Calculated properties

Crystal	System	Method	Remark	Result
pristine W(110)	reaction [C6H6N]* + WOCl4 → Cl* + [C6H6N]WOCl3* at a full inhibitor layer of aniline (bound by aniline → C6H6N* + ½ H2; 2.7 per nm²), 1.48 nm² cell	r²SCAN+rVV10	not checked against measurements	final-state energy with products adsorbed, relative to reactants at infinite separation -1.67 eV
methylated amorphous SiO₂ with 2.8 Si-CH₃/nm² and 1.4 OH/nm² (model of SiOCH)	bis(1-dimethylamino-2-propoxo)nickel adsorbed, 1.45 nm² cell	r²SCAN+rVV10	one patch of a glass that a learned potential made; the slab may have a lower form	shortest oxygen–hydrogen distance, from the molecule to the surface 1.43 Å; net QTAIM (Bader) charge of the adsorbed species 0.09 e
Ru(0001) surface with a full monolayer of hydrogen adsorbed at fcc sites	reaction Hf(MeCp)2Me(OMe) → C14H19HfO* + H* (by C-H scission; Hf(MeCp)2Me(OMe) = methoxo(methyl)bis(methylcyclopentadienyl)hafnium), 1.01 nm² cell, gas at 10 Pa	transition-state theory on rev-vdW-DF2//r²SCAN+rVV10	this method missed its lab check on sticking probabilities; another reaction may be faster	log10 kr (reverse reaction, kr in s⁻¹) at 250 °C 10.3; log10 of the reaction probability at 250 °C -13.7
hydroxylated monoclinic HfO2(-111), with 2.3 terminal OH and 2.3 bridging OH per nm²	reaction MoO2Cl2 → MoO2Cl* + Cl* at a full inhibitor layer of (dimethylamino)trimethylsilane (bound by SiMe3(NMe2) + H* → SiC3H9* + C2H7N; 3.1 per nm²), 1.31 nm² cell, gas at 10 Pa	transition-state theory on ωB97M-V//r²SCAN+rVV10	not checked against measurements; from a constrained structure, not a true saddle; in the adsorbed product the ligand only bridges to the surface; the product can fall back, so it assumes a further step that takes 1 s; the top may be a constrained point on the way into the layer; the top of the way in, as none of the reaction's own was located; with estimated vibrations	log10 of the site-normalized net reaction rate in s⁻¹ at 250 °C, with competing channels neglected -5.7; log10 of the site-normalized net reaction rate in s⁻¹ at 400 °C, with competing channels neglected -7.3; log10 of the site-normalized net reaction rate in s⁻¹ at 550 °C, with competing channels neglected -8.3
pristine Cu(111)	reaction MoO2Cl2 → MoO2Cl* + Cl* at a full inhibitor layer of acetic acid (bound by AcOH → C2H3O2* + ½ H2; 6.7 per nm²), less one molecule per cell,, 1.48 nm² cell, gas at 10 Pa	transition-state theory on rev-vdW-DF2//r²SCAN+rVV10	not checked against measurements; from a constrained structure, not a true saddle; the inhibitors move aside, over an unknown barrier; the top is only an upper limit; the top may be a constrained point on the way into the layer; with estimated vibrations	log10 kr (reverse reaction, kr in s⁻¹) at 400 °C 7.3
TiN(111) with 1 ML of O in the next N positions and H on 1/3 of the O, holding the O-MoF₅* left by O-H* + MoF₆ → O-MoF₅* + HF	reaction MoF5* + H2 → MoHF4* + HF, 0.93 nm² cell, gas at 10 Pa	transition-state theory on optB88-vdW//r²SCAN+rVV10	not checked against measurements	Ea(from adsorbed state, 250 °C) in the Arrhenius rate law 1.59 eV; log10 of the first-order rate constant for reaction of the adsorbed species, in s⁻¹, at 250 °C -5.7; log10 kr (reverse reaction, kr in s⁻¹) at 250 °C 7.2; log10 of the reaction probability at 250 °C -17.8